PBEsol on HSE06 geometries predicts that interstitial platinum in α-gallium(III) nitride (charge +3, spin 1/2, about C1 symmetry, nucleus: Ga with 4 N at 1.82 to 2.08 Å and 1 Pt at 2.40 Å, 2.4 Å from the atom with the most spin) (remark: this charge is never the stable one) has a quadrupole coupling eQVzz/h of ⁶⁹Ga of -58.5 MHz and a net spin on the atom (in its Voronoi cell) of -0.002 electrons.